Computed values

compound; space group; functional; remark; formation energy per atom [eV per atom]
BiBPAs; R3m; GGA-PBE; doubtful: it includes the strain energy of another functional's geometry; 0.3
SrSnO3; Cmcm; PBEsol+D3(BJ); -; -2.4